Computed values

crystal, theory, remark, step-down hop rate per path at 25 °C [s⁻¹], step-down hop rate per path at 100 °C [s⁻¹], step-down hop rate per path at 250 °C [s⁻¹], step-down hop rate per path at 400 °C [s⁻¹]
single Co adatom at a close-packed step of Pt(100), transition-state theory on RPBE with r2SCAN+rVV10's prefactor, the same calculation in r2SCAN+rVV10 missed its lab check on barriers, 0.00035, 0.61, 3000, 340000
"single nickel adatom at the B-type step edge, with its triangular microfacet, on copper (111)", transition-state theory on PBEsol with r2SCAN+rVV10's prefactor, the same calculation in r2SCAN+rVV10 missed its lab check on barriers, 0.22, 92, 89000, 4e+06